Simulation summary

Task: estimate the r²SCAN + spin-orbit coupling result for n-type carriers in barium hexathiohypodiphosphate (P2₁/c, #14).
Answer: Seebeck coefficient at 300 K and a carrier concentration of 1e+18 cm⁻³ -659 μV K⁻¹, Seebeck coefficient at 300 K and a carrier concentration of 1e+19 cm⁻³ -461 μV K⁻¹, Seebeck coefficient at 300 K and a carrier concentration of 1e+20 cm⁻³ -263 μV K⁻¹ and Seebeck coefficient at 300 K and a carrier concentration of 1e+21 cm⁻³ -76 μV K⁻¹

Q: What does r²SCAN give for Sr₂In₂O₅ (C2/m, #12)?
A: The highest longitudinal-optic (LO) polar mode frequency is 606 cm-1.